Computed values

With HSE06, we obtain for Ca2Ti2SnSiO10 [C2] (+1.5% biaxial strain in the (010) plane) a volume of 13 Å³ per atom.
Calculations on Ti2WPt [Fm-3m] with HSE06 yield a formation energy of -0.6 eV per atom.